First-principles data

LDA predicts that Pb2SnSeTe2 (P-3m1, no. 164) (remark: doubtful) has a hole mass (harmonic mean over directions) of 0.104 m_e.